Calculated properties

tetragonal TaAs (No. 109), under +1.8% shear between [110] and [001]
functional: DFT-PBEsol
calculated band-gap energy: 0.00 eV

orthorhombic ordered Sr1.5Ca1.5Zn (No. 25)
functional: DFT-PBEsol
calculated band-gap energy: 0.00 eV